Computed values

crystal & theory & remark & result \\
\hline
AuCr/HfO$_{2}$ stack & r²SCAN with HSE06 band edges & a learned potential made the glass; doubtful & Φ$_{Bp}$ 3.65 eV \\
Ba$_{3}$Ti/HfO$_{2}$ stack & r²SCAN with HSE06 band edges & a learned potential made the glass; doubtful & Φ$_{Bp}$ 4.61 eV \\
AuBa/HfSiO$_{4}$ stack & r²SCAN with HSE06 band edges & a learned potential made the glass; doubtful & Φ$_{Bp}$ 5.24 eV \\
IrSr/HfO$_{2}$ stack & r²SCAN with HSE06 band edges & a learned potential made the glass; doubtful & Φ$_{Bp}$ 4.56 eV \\
Al$_{0.5}$Ti$_{0.5}$O$_{1.07}$N$_{0.46}$/GaN heterojunction & r²SCAN with hybrid band edges & a learned potential made the glass & valence band offset (semiconductor relative to the insulator) 0.315 eV \\
BaSb/SiO$_{2}$ stack & r²SCAN with HSE06 band edges & a learned potential made the glass; doubtful & Φ$_{Bp}$ 6.35 eV \\
AlPt on amorphous Al2O3 & r²SCAN with HSE06 band edges & a learned potential made the glass; doubtful & Φ$_{Bp}$ 4.08 eV \\
BaSn/SiO$_{2}$ stack & r²SCAN with HSE06 band edges & a learned potential made the glass; doubtful & Φ$_{Bp}$ 6.38 eV \\
ML PbI$_{2}$ contacted by graphite & r²SCAN+rVV10 with HSE06 band edges & this method failed a lab check: a barrier's change between two contacts, against spectra & Φ$_{Bp}$ 2.37 eV \\
ReTi/ZrO$_{2}$ stack & r²SCAN with HSE06 band edges & a learned potential made the glass; doubtful & Φ$_{Bp}$ 4.07 eV \\
AlHf/SiO$_{2}$ stack & r²SCAN with HSE06 band edges & a learned potential made the glass; doubtful & Φ$_{Bp}$ 5.30 eV \\
Al/HfSiO$_{4}$ stack & r²SCAN with HSE06 band edges & a learned potential made the glass; doubtful & Φ$_{Bp}$ 4.87 eV \\
PtY/ZrO$_{2}$ stack & r²SCAN with HSE06 band edges & a learned potential made the glass; doubtful & Φ$_{Bp}$ 4.23 eV \\
Ta$_{0.7}$Si$_{0.3}$O$_{2.35}$/GaN heterojunction & r²SCAN with hybrid band edges & a learned potential made the glass & valence band offset (semiconductor relative to the insulator) 1.58 eV \\
ScTaO$_{4}$/GaN heterojunction & r²SCAN with hybrid band edges & a learned potential made the glass & valence band offset (semiconductor relative to the insulator) 1.01 eV \\
Al$_{0.9}$Si$_{0.1}$O$_{0.34}$N$_{0.8}$/4H-SiC heterojunction & r²SCAN with hybrid band edges & a learned potential made the glass & valence band offset (semiconductor relative to the insulator) 0.970 eV \\